Simulation summary

At the HISS level, HfIn2Zn (I-4m2) shows a volume per atom of 20.4 Å³/atom.
According to DFT (r2SCAN), ordered Zn2PI0.5Br0.5 (I-4, tetragonal) (remark: doubtful) has a hole conductivity effective mass (directional harmonic mean) of 0.401 m₀.
According to hybrid DFT (HSE06), ordered Ga0.75Al0.25As (P3m1, trigonal) has a calculated bandgap energy of 1.49 eV. Experiment gives Ga0.75Al0.25As (alloy, F-43m) a band gap of 1.81 eV (film, 300 K, direct, reflectivity).
At the DFT (PBEsol) level, La2Ru3Pt (R-3m) shows a volume per atom of 18.5 Å³/atom.